Simulation summary

Crystal & System & Theory & Remark & Theoretical energy gap (counting any defect levels) [eV] \\
\hline
HfO$_2$ in the monoclinic P21/c structure, Sn content 6.25% of cation sites, uncompensated oxygen-vacancy content 1.56% of oxygen sites & σ = 0, single SQS configuration, Hf$_{30}$Sn$_2$O$_{63}$ & HSE06 on r2SCAN+rVV10 geometries & not checked against measurements & 3.73 \\
layered hexagonal (held flat) GaN with Zn on 2.08% of the cation sites and O on 2.08% of the anion sites & stress-free, one quasi-random Ga47ZnN47O cell & DFT (PBEsol) & the same calculation in HSE06 missed its lab check & 1.38 \\